First-principles data

| crystal | system | method | remark | result |
|---|---|---|---|---|
| interstitial H near the interface of pseudomorphic Si on Si0.75Ge0.25(001) | 4.1 Å into the Si from interface 1, bonded to 2 Si at charge +1, bonded to 1 Si at charge -1 | TASK | one site in one model; the same calculation in HSE06 missed its lab check | (+1/-1) charge transition level above the VBM of Si₀.₇₅Ge₀.₂₅ 0.47 eV |
| near-interfacial H_i defect in a heterostructure of HfO₂/SiO₂ on Si₀.₇₅Ge₀.₂₅(001) epitaxially strained to Si | 1.4 Å into the amorphous SiO2 from interface 1, the upper (001) face of Si0.75Ge0.25 against SiO2, bonded to 2 Si at charge +1, bonded to 1 Si at charge -1 | HSE | one site in one model; its rebonding leaves an atom further out short of a bond; this method missed its lab check | (0/-1) charge transition level above the VBM of Si₀.₇₅Ge₀.₂₅ 0.65 eV; E_CBM(Si₀.₇₅Ge₀.₂₅) − ε(0/-1) 0.26 eV; ε(0/-1) − E_VBM, a-SiO₂ 4.76 eV; trap level (0/-1) below EC of a-SiO₂ 2.71 eV; ε(0/-1) − E_VBM, a-HfO₂ 4.10 eV; trap level (0/-1) below EC of a-HfO₂ 1.45 eV |